hexagonal NbTa$_{2}$C$_{3}$ (P$\bar{6}$2m) was studied in PBEsol, where its average DOS within approximately ±0.2 eV of the Fermi level equals 0.601 states/eV per atom. Within WC, FeB-type titanium monosilicide(001) (Pnma) (10.0 Å thick) is found to have an average DOS within approximately ±0.2 eV of the Fermi level of 0.865 states/eV per atom. orthorhombic ordered Zr$_{0.5}$Ti$_{0.5}$Si(010) (Pmc2$_{1}$) (15.5 Å thick) was studied in PBE, where its average DOS within approximately ±0.2 eV of the Fermi level equals 0.647 states/eV per atom. Within PBEsol, orthorhombic NiLaMg$_{2}$(001) (Cmcm) (4.1 Å thick) is found to have an average DOS within approximately ±0.2 eV of the Fermi level of 0.941 states/eV per atom. The (11-20) surface of Li2CdSiGe2 (R3m) (8.7 Å film) was studied in PBEsol+D3(BJ) (remark: doubtful), where its average DOS within approximately ±0.2 eV of the Fermi level equals 0.116 states/eV per atom. A sheet of 1T-TiSe2 (P-3m1) (1 layer) was studied in rev-vdW-DF2, where its average DOS within approximately ±0.2 eV of the Fermi level equals 0.334 states/eV per atom. hexagonal close-packed lithium metal(0001) (12.7 Å thick) was studied in PBE, where its average DOS within approximately ±0.2 eV of the Fermi level equals 0.520 states/eV per atom. Within r2SCAN, the (101) facet of tetragonal diiron boride (Fe$_{2}$B) (I4/mcm) (4.8 Å thick) is found to have an average DOS within approximately ±0.2 eV of the Fermi level of 0.432 states/eV per atom, an electron spin polarization in an energy window around E$_{F}$ of -3.91 % and a maximum atom-resolved spin moment of 2.693 μB. bcc indium(110) (8.1 Å thick) was studied in PBE (remark: doubtful), where its average DOS within approximately ±0.2 eV of the Fermi level equals 0.544 states/eV per atom. Within PBE, fluorite-type nickel disilicide(110) (7.7 Å thick) is found to have an average DOS within approximately ±0.2 eV of the Fermi level of 0.268 states/eV per atom. Within PBEsol, orthorhombic CuNiCo(100) (Imm2) (6.2 Å thick) is found to have an average DOS within approximately ±0.2 eV of the Fermi level of 1.292 states/eV per atom, an electron spin polarization in an energy window around E$_{F}$ of -75.34 % and a maximum atom-resolved spin moment of 1.853 μB. The (001) facet of lautite (CuAsS) (10.7 Å thick) was studied in r2SCAN, where its average DOS within approximately ±0.2 eV of the Fermi level equals 0.425 states/eV per atom.